{"compound": "calcium cobalt copper oxide Ca₂CoCuO₄", "space_group": "Cmmm", "method": "DFT-r2SCAN", "remark": "doubtful: the gap is so narrow that the bands may be crossed or inverted", "theoretical band gap [eV]": 0.1}
{"compound": "Al₂Ga₃BAs₆", "space_group": "P3m1", "system": "Hg on the Al site (Hg_Al) (site 1 of 2), 1-in-6 replacement", "method": "PET-OMat-S (machine-learned potential)", "substitution energy [eV]": 1.8}
{"compound": "Ag2CdSnS4", "space_group": "Pm", "system": "neutral Ag vacancy (site 1 of 2), 32-atom cell, from the pure elements", "method": "SCAN", "remark": "doubtful: it includes the strain energy of another functional's geometry", "defect formation energy [eV]": 1.0}
{"compound": "lanthanum yttrium scandium oxide LaYSc₂O₆", "space_group": "Pmn2₁", "system": "neutral La monovacancy (V_La), pure-element reservoirs, 40-atom supercell", "method": "DFT-r2SCAN", "defect formation energy [eV]": 13.3}